Computed values

MoRu<sub>3</sub>V<sub>4</sub> (Pmmm, orthorhombic) / DFT-r2SCAN / Mo-site V<sub>zz</sub> -6.91 ×10²¹ V/m² / asymmetry parameter η of the Mo EFG tensor 0.11 / modulus of the molybdenum nuclear quadrupole coupling e²Qq/h 3.68 MHz / max. NQR freq. (Mo) 1.10 MHz
CsGaHP3O10 (P2/c) / DFT-r2SCAN / Cs-site V<sub>zz</sub> -10.2 ×10²¹ V/m² / asymmetry parameter η of the Cs EFG tensor 0.55 / modulus of the cesium nuclear quadrupole coupling e²Qq/h 0.849 MHz / max. NQR freq. (Cs) 0.176 MHz / Ga-site V<sub>zz</sub> 1.93 ×10²¹ V/m² / asymmetry parameter η of the Ga EFG tensor 0.56
ZrNiIn5 (P4/mmm) / DFT-r2SCAN / Zr-site V<sub>zz</sub> -1.67 ×10²¹ V/m² / asymmetry parameter η of the Zr EFG tensor 0.00 / modulus of the zirconium nuclear quadrupole coupling e²Qq/h 7.12 MHz / max. NQR freq. (Zr) 2.14 MHz / Ni-site V<sub>zz</sub> 0.42 ×10²¹ V/m² / asymmetry parameter η of the Ni EFG tensor 0.00
AlFe<sub>3</sub>Pd<sub>12</sub> (P4/mmm, tetragonal) / DFT-r2SCAN / Al-site V<sub>zz</sub> -0.13 ×10²¹ V/m² / asymmetry parameter η of the Al EFG tensor 0.00 / modulus of the aluminum nuclear quadrupole coupling e²Qq/h 0.476 MHz / max. NQR freq. (Al) 0.143 MHz
ordered Rb<sub>0.5</sub>Li<sub>1.5</sub>S (C2/m, monoclinic) / DFT-r2SCAN / Rb-site V<sub>zz</sub> -3.39 ×10²¹ V/m² / asymmetry parameter η of the Rb EFG tensor 0.84 / modulus of the rubidium nuclear quadrupole coupling e²Qq/h 10.9 MHz / max. NQR freq. (Rb) 6.08 MHz
BiCa<sub>5</sub>Zn<sub>2</sub> (I4/mcm, tetragonal) / DFT-r2SCAN / Zn-site V<sub>zz</sub> -1.77 ×10²¹ V/m² / asymmetry parameter η of the Zn EFG tensor 0.42 / modulus of the zinc nuclear quadrupole coupling e²Qq/h 5.24 MHz / max. NQR freq. (Zn) 1.52 MHz / Bi-site V<sub>zz</sub> 8.07 ×10²¹ V/m² / asymmetry parameter η of the Bi EFG tensor 0.00
MgSc<sub>4</sub> (I4/m, tetragonal) / DFT-r2SCAN / Sc-site V<sub>zz</sub> -0.89 ×10²¹ V/m² / asymmetry parameter η of the Sc EFG tensor 0.04 / modulus of the scandium nuclear quadrupole coupling e²Qq/h 4.73 MHz / max. NQR freq. (Sc) 1.01 MHz / Mg-site V<sub>zz</sub> 0.08 ×10²¹ V/m² / asymmetry parameter η of the Mg EFG tensor 0.00
AuCa<sub>3</sub>Ga<sub>2</sub> (Cmmm, orthorhombic) / DFT-r2SCAN / Ga-site V<sub>zz</sub> -0.69 ×10²¹ V/m² / asymmetry parameter η of the Ga EFG tensor 0.48 / modulus of the gallium nuclear quadrupole coupling e²Qq/h 2.85 MHz / max. NQR freq. (Ga) 1.48 MHz